{"compound": "La3Rh2In3", "space_group": "P-1", "system": "neutral In vacancy (3-fold site), 32-atom cell, from the pure elements", "method": "HSE06", "remark": "doubtful: it includes the strain energy of another functional's geometry", "ΔEf [eV]": 2.32}
{"compound": "trigonal TaMo3S7Te", "space_group": "P3m1", "system": "neutral Mo(i) defect, 36-atom cell, from the pure elements", "method": "rVV10", "ΔEf [eV]": 2.77}